First-principles data

- Mg3Al2P4 (C2/c), at 6 GPa: mTASK 50th-percentile optical transition energy 6.282 eV